Computed values

At the SOGGA level, a Ga2Rh4La3(010) slab (space group C2/m, no. 12) (8.4 Å film) shows a work function Φ of 3.22 eV.
At the DFT-r2SCAN level, a (010) film of Cu2Mg2Ca (about 9 Å thick (on the ordered crystal's own axes), with Hg for the outermost Mg) shows a work function Φ of 3.29 eV.
According to DFT-r2SCAN, a (0001) film of InZr3 (about 10 Å thick, with Al for the outermost In) has a work function Φ of 4.02 eV.
At the DFT-HSE06 level, a hafnium dodecaboride(001) slab (space group Fm-3m, no. 225) (7.3 Å film) shows a work function Φ of 5.47 eV.
According to DFT-r2SCAN, a SnScO2(11-20) slab (space group R-3m, no. 166) (4.8 Å film) (remark: doubtful) has a work function Φ of 4.02 eV.
According to DFT-HSE06, a zeta-V4C3(10-11) slab (12.5 Å film) has a work function Φ of 4.77 eV.
According to r2SCAN+D3(BJ)-ATM, a ZnAgY4(110) slab (space group P4/mmm, no. 123) (10.0 Å film) has a work function Φ of 3.05 eV.
According to HSE12, a PdPt2Co(11-20) slab (space group R-3m, no. 166) (8.1 Å film) has a work function Φ of 4.71 eV.
At the DFT (LDA) level, an InPdCa2(110) slab (space group P4/mmm, no. 123) (7.4 Å film) shows a work function Φ of 3.39 eV.
At the rev-vdW-DF2 level, a Pd3Ta(100) slab (space group Pmmn, no. 59) (6.8 Å film) shows a work function Φ of 4.93 eV.
According to DFT-PBEsol, the (010) surface of Bi3SbTe6 (space group P21/m) (6.5 Å film) has a work function Φ of 4.24 eV.
According to optB88-vdW, the (0001) surface of Co2Sn3 (space group P63/mmc) (6.3 Å film) has a work function Φ of 4.10 eV.
At the DFT-r2SCAN level, a GeSiCSn(010) slab (space group Pmm2, no. 25) (13.2 Å film) shows a work function Φ of 4.28 eV.
According to DFT-r2SCAN, an AgPtO2(001) slab (space group P2/m, no. 10) (19.5 Å film) has a work function Φ of 5.67 eV.
According to DFT-PBEsol, the (100) surface of TiNb2 (space group I4/mmm) (11.4 Å film) has a work function Φ of 3.69 eV.
At the N12 level, a LiSbS(010) slab (space group P2_1/m, no. 11) (6.5 Å film) shows a work function Φ of 4.00 eV.
At the r2SCAN+D3(BJ) level, the (010) surface of RbCO2 (space group Pbam) (22.6 Å film) shows a work function Φ of 3.92 eV.
At the DFT-r2SCAN level, the (110) surface of Sr2Ca (space group I4/mmm) (5.8 Å film) shows a work function Φ of 2.46 eV.
At the DFT-HSE06 level, the (10-10) surface of YbPdPb (space group P-62m) (6.8 Å film) shows a work function Φ of 3.24 eV.
At the DFT-PBEsol level, the (001) surface of Ti3TaMo8 (space group Immm) (4.8 Å film) shows a work function Φ of 3.95 eV.
At the DFT-r2SCAN level, a cobalt monoboride(110) slab (space group I4_1/amd, no. 141) (6.2 Å film) shows a work function Φ of 5.30 eV.
According to DFT-HSE06, a LaBa8(100) slab (space group I4/mmm, no. 139) (6.3 Å film) has a work function Φ of 2.40 eV.
At the DFT-HSE06 level, the (311) surface of L12 Pt3Sn (space group Pm-3m) (6.0 Å film) shows a work function Φ of 4.96 eV.
At the DFT-PBEsol level, a PtGdP(11-20) slab (space group P-6m2, no. 187) (10.3 Å film) shows a work function Φ of 4.01 eV.